Computed values

- Ba₅Lu₂Hf₅O₁₈ (space group P3): HSE magnetization M 0.0 Bohr magnetons per atom
- MnCr₂O₆ (space group P4₂/mnm), transition: Curie: r²SCAN linear response, Monte Carlo Curie temperature from linear-response exchange parameters 414 K
- Mg₃B₂N₄ (space group P4₂/nnm): r²SCAN mass density 1.88 g/cm3, energy above the convex hull of competing phases 131 meV atom⁻¹, cohesive energy (E_coh) 5.07 eV atom⁻¹
- NaSrP (space group P-62m): r²SCAN+rVV10 volume 25 A^3/atom
- Mg₃H(BH₄)₅ (space group Cc): r²SCAN ε_∞ (r2SCAN) 2.26
- Ra₂TiTcO₆ (space group Amm2): r²SCAN computed band-gap energy 1.4 eV
- CsInS₂ (space group R3̄m): r²SCAN+rVV10 formation energy from the elements -1.1 eV atom⁻¹
- Mn3CoGa (space group P213): r²SCAN (remark: the magnetic order is undecided) magnetization M 0.0 Bohr magnetons per atom